hexagonal InN (P63mc) in which Si substitutes for 1.39% of the In (dopant concentration 4.5×10²⁰ cm⁻³) (neutral dopants in a periodic supercell, undoped r2SCAN lattice parameters, without SOC) was studied in TASK on r2SCAN geometries (remark: not checked against measurements), where its εF − εc equals 1.164 eV.

Within LAK on r2SCAN geometries, Zn2SnO4 (P4122) with substitutional Sb_Sn on 6.25% of Sn sites, 7.7×10²⁰ /cm³ (neutral dopants in a periodic supercell, undoped r2SCAN lattice parameters, without SOC) (remark: not checked against measurements) is found to have a rigid-band Fermi level above the CBM of the pristine host at the same electron density of 0.945 eV and a density of states at EF with the host bands unperturbed and EF shifted to give the same electron concentration of 1.5e+21 per eV per cm³.